Cu (Fm-3m), B_i-H_i defect pair, pair at 2.73 Å in a cell of 108 lattice sites, bridged by 2 host atoms, 6 Cu in the first shell of B, 6 in that of H by RPBE on rescaled r2SCAN geometries (remark: not checked against measurements; the lone B has another site of nearly the same energy) -> Eb (positive if bound) -0.038 eV
Al (Fm-3m), defect pair of copper and off-center fluorine, each replacing one aluminum atom,, 3.28 Å pair in a 108-site cell, parent sites 3.99 Å apart, 2 host atoms common to both first shells, F–Al coordination number 3 by PBEsol on rescaled r2SCAN geometries (remark: the same calculation in r2SCAN missed its lab check on indium's pairs in Cu and Ag; takes r2SCAN's k-mesh correction, which is too large for this functional; may include binding to the vacancy beside F; may not be converged with the k-mesh) -> Eb (positive if bound) 0.062 eV